First-principles data

thorium orthosilicate (ThSiO₄) [I4₁/amd] | GGA-PBEsol | phonon ⟨Γ/ω⟩ at 600 K (PBEsol, BTE) 2.3 % | phonon thermal conductivity κph in the direction where it is lowest, from the Boltzmann equation with the PBEsol functional at 600 K 6.67 W/m·K | max/min anisotropy ratio of κ_lat at 600 K from Boltzmann transport calculations using the PBEsol functional 1.21 | largest principal value of the PBEsol BTE lattice thermal conductivity tensor at 600 K 8.05 W/m·K | Λ50 (PBEsol phonon BTE, 600 K) 39.7 nm | average lattice thermal conductivity of the isotopically pure crystal at 600 K (BTE, PBEsol) 7.14 W/m·K